DFT results

tetragonal Co₂VO₄ (space group I4₁/amd, #141) | r2SCAN+U+rVV10 | theoretical VBM–CBM gap 0.62 eV
SmZn2Ga2 (space group I4/mmm) | r²SCAN | E_form -0.57 eV atom⁻¹
rhombohedral Ac₃BN₄ (space group R3̄c, #167) | r2SCANh | theoretical VBM–CBM gap 1.91 eV
orthorhombic CsCu₂CrSe₄ (space group Ama2, #40) | r²SCAN | highest magnetic moment on any atom 1.69 μB | saturation magnetization 0.05 T | abs((N_↑ − N_↓)/(N_↑ + N_↓)) at E_F 97 % | lowest energy among non-FM spin configurations, referenced to FM 5 meV per magnetic atom
tetragonal Rb₂Na₃TlSe₄ (space group P4₂/mcm, #132) | r2SCAN+rVV10 | total magnetic moment per atom 0.00 μB per atom
Ba2MnTcO6 (space group Fm-3m) | r2SCAN+U | crystal density 6.40 g/cm³ | density of states at the Fermi energy 0.368 per eV per atom
CeRuCu (space group Pnma) | r²SCAN | E_form -0.23 eV atom⁻¹
tetragonal RhZnGe (space group P4/nmm, #129) | r²SCAN | mean atomic volume 15.7 Å^3/atom